Simulation summary

PBEsol predicts that Mn3Cr5Co (space group No. 44) has a magnetic moment of 0.3 μB/atom.

PET-OMat-S (machine-learned potential) gives P incorporated on the S sublattice (site 3 of 3) in Hg5ZnS3Se3 (space group No. 156) (1 in 9) a substitutional energy of 1.2 eV.